Simulation summary

a (100)-oriented Ta2NbMo5 surface (I4/mmm, no. 139) (4.5 Å film) was studied in PBEsol, where its work function Φ equals 4.54 eV.
a (110)-oriented Mg4ScRh5 surface (P4/mmm, no. 123) (8.8 Å film) was studied in HSE06, where its work function Φ equals 4.14 eV.
Within rev-vdW-DF2, a (001)-oriented Hf6CuZn5 surface (Immm, no. 71) (13.8 Å film) is found to have a work function Φ of 4.51 eV.
Within r2SCAN+rVV10, a (101)-oriented Ti2Ni surface (I4/mmm, no. 139) (14.2 Å film) is found to have a work function Φ of 3.20 eV.
The (010) surface of RhPd5 (Cmmm) (11.6 Å film) was studied in r2SCAN, where its work function Φ equals 5.02 eV.
A 2D form of AgBrCl was studied in HSEsol (remark: doubtful), where its work function Φ equals 6.70 eV.
a (11-20)-oriented LaNiCu2 surface (R3m, no. 160) (6.2 Å film) was studied in LDA, where its work function Φ equals 3.68 eV.
a (001)-oriented RuRh5Al6 surface (Immm, no. 71) (6.3 Å film) was studied in HSE06 (remark: doubtful), where its work function Φ equals 4.66 eV.